Sn2In2Ag (space group Fmm2) (P = 4 GPa) was studied in TPSS, where its D(E) averaged from about 0.2 eV below to about 0.2 eV above EF equals 0.436 states/eV per atom. Mn3W3B4 (space group Amm2) (uniaxially strained by +1% along [001]) was studied in PBEsol, where its cell length a equals 3.129 Å, its lattice parameter b equals 8.024 Å, its cell parameter along the c axis equals 7.994 Å, its crystal density equals 12.57 g/cm3, its mean nearest-neighbour (NN) spacing equals 2.096 Å and its d_min(W–first shell) equals 2.300 Å.